| formula | symmetry | system | theory | remark | result |
|---|---|---|---|---|---|
| fluorinated bixbyite In2O3(111) with 3.4 F/nm² | - | reaction In(OiPr)2* + F* + iPrOH(g) → In(OiPr)3* + HF(g) at a top In atom (originally bonded to 3 O and 3 F), 1.78 nm² surface cell | ωB97M-V//r²SCAN+rVV10 | not checked against measurements; a state may be metastable | ligand-uptake reaction energy 0.08 eV |
| amorphous In-Ga-Zn oxide (In:Ga:Zn = 2:1:3) | - | Zn atom (with a share of the trapped electrons; neighbours O at 2.01, 2.05 and 2.17 Å; nearest metal In at 2.77 Å; 4.71 Å from the defect) at interstitial H (charge -1; as a hydroxyl; nearest metals Zn at 2.2 Å, In at 2.4 Å, In at 2.6 Å, Zn at 2.7 Å and Zn at 2.8 Å) | r2SCAN | such values missed their lab check; a learned potential made the glass; it may ionize in a larger cell; metals trap two of the electrons, and in HSE06 such forms are almost never as stable as charge +1 | zinc-67 quadrupolar coupling C_Q 11.9 MHz; asymmetry parameter η of the electric field gradient tensor 0.66 |
| Ce:Hf0.5Zr0.5O2 in the antipolar Pbca phase, 12.5 cation% Ce | - | in-plane cell vectors of the polar phase's (111) plane scaled by 0% biaxial strain, own orientation of lowest energy, one special quasi-random Hf14Zr14Ce4O64 cell | r²SCAN+rVV10 | - | average AIM (Bader) charge of Ce 2.41 e; average AIM (Bader) charge of Hf 2.73 e; average AIM (Bader) charge of Zr 2.69 e; average AIM (Bader) charge of O -1.34 e |
| surface reaction HCOOH* → COOH* + H* over Ru(0001) at a chd coverage of 1.9 per nm² | - | 1.59 nm² cell, chd: 1,3-cyclohexadiene | RPBE//rev-vdW-DF2 | any barrier to entering the layer is left out | Ea,app (from the gas-phase reactant) 0.56 eV |
| second transition state in the aqueous oxidation of the Ge-Si bond of GeH2-Si on an edge of a ten-atom cage cut from silicon and capped with H, as on a (100) face, with Si elsewhere (a cluster model of SiGe) by H2O2 | - | 3 further explicit waters, etchant at 1 mol/L, multistep oxidation; at this point: Ge-O forms, Ge-Si breaks, O-O breaks and H transfer | ωB97M-V/SMD//B3LYP-D4 | - | Ge(central)–Si(leaving) Wiberg index 0.70; IAO charge on the central Ge atom 0.05 e; IAO charge on the leaving Si 0.49 e; Wiberg bond index (WBI) for the incipient Ge–O bond 0.17 |
| (0001) face of β-Si3N4 bearing 6.0 NH2 and 6.0 NH per 100 Å² | - | reaction N-ZrCl2(NH2)* + NH3 → N-ZrCl(NH2)2* + HCl (co-reactant's ligand exchange; following N-H* + ZrCl4 → N-ZrCl3* + HCl and then N-ZrCl3* + NH3 → N-ZrCl2(NH2)* + HCl; the grafted Zr is bonded to one N and three NH2 of the surface), 1.50 nm² supercell | HSE06-D3(BJ)//r²SCAN+rVV10 | - | theoretical HOMO–LUMO gap of the thin slab before reaction (including surface states) 4.45 eV; vacuum-referenced highest occupied level of the unreacted slab -6.20 eV; lowest unoccupied orbital energy of the unreacted slab on the vacuum scale -1.74 eV; theoretical thin-slab band gap with surface states for the product surface after any gaseous product has desorbed 4.55 eV; ε_HOMO of the product slab relative to the vacuum level after removal of any volatile product -5.84 eV; lowest unoccupied eigenvalue of the final-state slab (E_vac = 0, any gas-phase product removed) -1.29 eV |
| bare (111)-oriented Ir | - | band of the bend of CH bonded to two C and Ru (mixed with the C-C stretch of CH bonded to two C and Ru; the 3rd highest in wavenumber of 6 such; 2 modes per cell) at the reacting site after the step RuCp2 → Ru(C5H5)* + C5H5*, cell area 1.0 nm² | PBEsol | not checked against measurements; the product may have lower forms | infrared band strength per cell for out-of-plane polarisation 0.7 km/mol |
| gaseous Cu(OAc) | - | name: (acetato)copper | G0W0@ωB97X-D3(BJ)//ωB97X-D3(BJ) | not checked against measurements | negative of the energy of occupied level 1 relative to vacuum, counted from the highest, degenerate levels grouped 8.9 eV; negative of the energy of occupied level 2 relative to vacuum, counted from the highest, degenerate levels grouped 10.0 eV; negative of the energy of occupied level 3 relative to vacuum, counted from the highest, degenerate levels grouped 10.1 eV; negative of the energy of occupied level 4 relative to vacuum, counted from the highest, degenerate levels grouped 10.3 eV; negative of the energy of occupied level 5 relative to vacuum, counted from the highest, degenerate levels grouped 11.0 eV; negative of the energy of occupied level 6 relative to vacuum, counted from the highest, degenerate levels grouped 11.2 eV |
| Si-O scission of Si(CH2NH2)(OH)2-OSiH3 by H2O aided by H3PO4 in water, modelling a low-k film or a silane-derived monolayer | - | 1 M etchant, 3 more waters treated explicitly, associative channel | r²SCAN-D4/SMD//B3LYP-D4 | this method missed its lab check | relative Gibbs energy of the post-reaction complex (25 °C, separated reactants as zero) -21.9 kJ mol⁻¹ |
| first transition state in the aqueous cleavage of the Si-H bond of Si(GeH3)3-H (a cluster model of SiGe) by NH2O⁻ | - | 3 further explicit waters, etchant at 1 mol/L, associative path; at this point: Si-O forms | ωB97M-V/SMD//B3LYP-D4 | the vibrations don't confirm a saddle | Si(central)–H(leaving) Wiberg index 0.95; IAO charge on the central Si atom 0.22 e; IAO charge on the leaving H -0.11 e; Wiberg bond index (WBI) for the incipient Si–O bond 0.07 |
| (2×1)-reconstructed Ge(100) surface with each dimer atom capped by a single H | - | band of the scissor of CH2 bonded to C and N (mixed with the antisymmetric deformation of CH3 bonded to N; one mode per cell) at the reacting site after the step Ge-H* + Hf(NEtMe)4 → Ge-NEtMe* + HfH(NEtMe)3, cell area 1.3 nm² | r²SCAN+rVV10 | the product may have lower forms | harmonic frequency 1458 cm^-1; harmonic frequency ω of the deuterated analog (D for H) 1051 cm^-1 |
| atomic Cl adsorbed on Ni/Si-terminated NiSi(111) precovered with 7.8 Ni per nm² | - | 1.16 nm² cell | RPBE//rev-vdW-DF2 | the same calculation in rev-vdW-DF2 missed its lab check on clean surfaces | E_ads (negative if bound) -3.51 eV; adsorption energy penalty vs. the clean surface (positive = weaker binding) -0.07 eV |
| Si0.5Ge0.5(100)-(2×1), with one H on each dimer atom, then modified (added O: 6.5 per nm²) | - | recoil ejection of SiO from the surface, kick along the outward normal to the group SiO as a whole with ligands that it shared with its neighbours, which has 2 Si-Si, 1 Si-Ge and 1 O-Si bonds to the surface and whose Si lies 3.56 Å below the highest atom, 1.22 nm² cell at 0 K | r²SCAN molecular dynamics | not checked against measurements | residual outward E_trans of escaped SiO (est., E_recoil = 11.18 eV) 0.93 eV |
| wurtzite AlN | P63mc | Ta on Al's site, charge +1, 1 unpaired electron, no free-carrier scattering, 1e20 defects/cm³, 300 K, relaxation-time approximation | HSE06 (partly with r²SCAN force constants) + T-matrix and Boltzmann transport | the same calculation in r2SCAN missed its lab check on dopants that give free carriers; the defect's scattering is probably a little low; leaves out scattering by the defect's spin or reorientation; from a small supercell, whose images affect the defect strongly; the force constants are rough | 50% accumulation frequency of the lattice thermal conductivity 7.2 THz; Λph at 50% cumulative κph 43 nm |
| HCOOH_ad on the rhodium (211) facet already bearing Cp ligands at a surface density of 1.7 nm⁻² | - | surface cell area 1.78 nm² | rev-vdW-DF2 | this method missed its lab check on clean surfaces; the search may have missed a lower arrangement of the layer | E_ads (negative if bound) -0.98 eV |
| Ti-O bond breaking by HCl(aq) in TiO2 modeled as a Ti(OH)2F-OTi(OH)3 cluster | - | microsolvated by 3 additional H2O, c(preassociated etchant) = 1 mol/L, entering ligand first adds to the metal center | r²SCAN-D4/SMD//B3LYP-D4 | this method missed its lab check; a lower path may exist; the metal has fewer neighbors than in many solids, so may react far more easily than its film; the metal may hold too few waters; ωB97M-V's barriers on metals are below measured ones; forms with a further bridge, which can be much lower, were left out | Δ‡G at 25 °C (greatest increase from the reactants or any preceding local minimum) 45.9 kJ mol⁻¹; per-bond log10 TST rate (rate in s⁻¹) for 1 M preassociated etchant at T = 25 °C 4.8 |
| tetragonal SrTiO3 | I4/mcm | Cr on Ti's site, net spin 0 μB at charge +2 and 1 μB at charge +1 | HSE06 | the same atoms are lower as another defect; depends on the cell's size; may include a distortion of the host itself; such values missed their lab check | Franck–Condon energy EFC in final charge state +2, from the ground-state geometry of initial charge state +1 0.96 eV; Huang–Rhys factor in charge state +2, starting from the geometry of charge state +1 21; accepting-mode phonon energy ħΩ for charge state +2, along the +2/+1 configuration coordinate 36 meV; Franck–Condon energy EFC in final charge state +1, from the ground-state geometry of initial charge state +2 1.00 eV; Huang–Rhys factor in charge state +1, starting from the geometry of charge state +2 24; accepting-mode phonon energy ħΩ for charge state +1, along the +2/+1 configuration coordinate 33 meV |
| amorphous indium-zinc oxide (1:2 In:Zn) | - | O atom (bonded to 2 In and 2 Zn; 3.51 Å from the defect) at an O vacancy (charge 0; the missing O was bonded to 1 In and 3 Zn; nearest metals Zn at 1.6 Å, In at 1.6 Å, Zn at 2.2 Å, Zn at 2.8 Å and In at 3.3 Å) | r2SCAN | such values missed their lab check; a learned potential made the glass; it may ionize in a larger cell | nuclear quadrupole coupling constant C_Q of ¹⁷O -2.85 MHz; asymmetry parameter η of the electric field gradient tensor 0.42 |
| zircon-type HfSiO4 | - | pair made of antisite silicon on the hafnium sublattice and a boron atom occupying a silicon lattice site (Si_Hf–B_Si), q = -2, point group Cs | RPBE at r²SCAN's lattice | - | mean B–O distance (defect B to 2 O neighbours) 1.468 Å |
| aqueous-phase Si–Cl bond cleavage by H2O in a Si(SiH3)3–Cl cluster representing silicon after halogen etching | - | associative pathway in pure water, 4 extra explicit H2O | ωB97M-V/C-PCM//B3LYP-D4 | this method missed its lab check | Δ‡G at 25 °C (greatest increase from the reactants or any preceding local minimum) 35.0 kJ mol⁻¹; log10 of the pseudo-first-order Eyring rate constant per bond in s⁻¹ at 25 °C in pure water 6.7 |
| SiO2(101) (α-cristobalite, 4.9 single silanols/nm²) | - | band of the O-H stretch of weakly hydrogen-bonded OH bonded to Si (the higher in wavenumber of 2 such; 2 modes per cell) at the reacting site before the step Sn-O-H* + HfCl4 → Sn-O-HfCl3* + HCl (earlier: SnCl4 binds at O-H and loses Cl as HCl, then H2O replaces the grafted group's Cl with OH, releasing HCl (three times)), cell area 1.6 nm² | rev-vdW-DF2 | - | bond length averaged over the stretching bonds 0.976 Å |
| the reaction SiCl4* → SiCl3* + Cl* on Si-terminated NbSi2(10-12) precovered with 3.9 CH3O per nm² | - | 1.53 nm² cell | r²SCAN+rVV10//rev-vdW-DF2 | the same calculation in rev-vdW-DF2 missed its lab check on clean surfaces' barriers | forward barrier Ea,fwd, referenced to the adsorbed reactant 0.52 eV; Ea,app (from the gas-phase reactant) 0.10 eV; transition-state destabilisation relative to the clean surface, both energies referenced to the gas (positive = less stable) -0.02 eV |
| zinc-blende InAs | F-43m | B on As's site, charge -2 | PBEsol (partly with r²SCAN force constants) + T-matrix | not checked against measurements; the defect's scattering is probably a little low; a charged defect's resonance can depend on the cell's size; the host's gap nearly or wholly closes in this functional | lowest phonon scattering resonance frequency (sharp or broad) from phase-shift analysis 2.3 THz |
| elementary step MoOCl4* → MoCl4* + O* on Al-covered Mo(321) with 5.4 preadsorbed Al atoms per nm² | - | surface cell area 1.11 nm² | harmonic transition-state theory on RPBE//rev-vdW-DF2 | may be too fast, as any rise to the separated fragments isn't counted | log10 of the fraction of gas-phase collisions with the surface that lead to reaction at 300 °C 0.0 |
| beta-SiC | - | zinc atom occupying a silicon lattice site (Zn_Si), total magnetic moment 3 μB for q = +1 and 2 μB for q = 0 | HSE06 | such energies were too low in their lab check | vertical emission energy for recombination of a conduction band electron with the defect in charge state +1 1.56 eV; optical ionization energy (vertical) for electron detrapping from charge 0 2.17 eV; Eem for hole capture at q = 0 (vertical, if radiative) 0.06 eV; vertical excitation energy from the VBM to the defect level, initial charge state +1 0.67 eV |
| gas-phase dissociative electron attachment e⁻ + Ru(CO)2(tBu-dad) → Ru(CO)2 + tBu-dad⁻ | - | tBu-dad: 1,4-di-tert-butyl-1,4-diazabutadiene | ωB97M-V//ωB97X-D3(BJ) | not checked against measurements; a ground state's spin is unsure | minimum energy thermochemically required for the reaction at 0 K 2.59 eV |
| IrO2 | P4_2/mnm | diffusion of interstitial nitrogen, ground state N on an O site with the O atom pushed out, 1 bar each of NH3 and H2, dilute limit, no compound formation | r²SCAN+rVV10 + harmonic transition-state theory on rescaled r²SCAN geometries and vibrations | not checked against measurements | log₁₀ of the permeability Φ (atoms m⁻¹ s⁻¹) at 100 °C -69.7; log₁₀ of the permeability Φ (atoms m⁻¹ s⁻¹) at 400 °C -27.9; log₁₀ of the permeability Φ (atoms m⁻¹ s⁻¹) at 800 °C -8.3 |
| hexagonal La2O3 | P-3m1 | pair made of interstitial hydrogen and a zirconium atom occupying a lanthanum lattice site (H_i–Zr_La), charge -2, atom: O with 5 La at 2.47 to 2.80 Å, 3.4 Å from the defect | PBEsol ΔSCF on r²SCAN geometries | such values missed their lab check | ΔEB(O 1s) relative to the same site in the perfect lattice -0.38 eV; O 1s binding energy minus its site-averaged value in the defect-free lattice -0.63 eV |
| reaction SiH3N(CH3)2* → SiH2N(CH3)2* + H* on Si-terminated IrSi(011) (axes b < a < c) precovered with 3.8 N(CH3)2 per nm² | - | surface cell area 1.57 nm² | harmonic transition-state theory on rev-vdW-DF2 | this method missed its lab check on clean surfaces' barriers; the layer rearranges into a higher form than its reference, and a lower one may exist; it may split as it lands; may be too fast, as any rise to the separated fragments isn't counted | log10 of the forward rate constant in s⁻¹ at 200 °C 10.1; log10 of the forward rate constant in s⁻¹ at 300 °C 10.5; log10 of the forward rate constant in s⁻¹ at 400 °C 10.8 |
| a-InGaZnO (In:Ga:Zn = 3:1:1) | - | O atom (bonded to 2 In and 2 Zn; 3.83 Å from the defect) at interstitial H (charge +1; as a hydroxyl; nearest metals In at 2.4 Å, Zn at 2.5 Å, Zn at 2.6 Å, In at 2.6 Å and In at 2.6 Å) | r2SCAN | such values missed their lab check; a learned potential made the glass | nuclear quadrupole coupling constant C_Q of ¹⁷O 2.38 MHz; asymmetry parameter η of the electric field gradient tensor 0.51 |
| Si(100)-2×1 with both atoms of every dimer capped by a single H | - | reaction Si-H* + Ni(iPr-amd)2 → Si-Ni(iPr-amd)* + HiPr-amd (ligand exchange on a hydrogen-ended surface; iPr-amd = N,N'-diisopropylacetamidinato), 1.18 nm² surface cell | transition-state theory on r²SCAN+rVV10 | not checked against measurements; a lower path may exist; a spin crossing wasn't calculated; crowded by its periodic images | log k (base 10, s⁻¹) referenced to the adsorbed state, T = 100 °C 3.6; log k (base 10, s⁻¹) referenced to the adsorbed state, T = 200 °C 5.6; log k (base 10, s⁻¹) referenced to the adsorbed state, T = 300 °C 6.9; log k (base 10, s⁻¹) referenced to the adsorbed state, T = 400 °C 7.9 |
| Nb2N | P-31m | dissolved Mg, rich limits set by the pure elements or spontaneous vacancies, ignoring other compounds | PBEsol on r²SCAN geometries | not checked against measurements | Q_int (equilibrium, Nb-rich, from the most stable site) 6.69 eV; Q_int (equilibrium, N-rich, from the most stable site) 8.29 eV |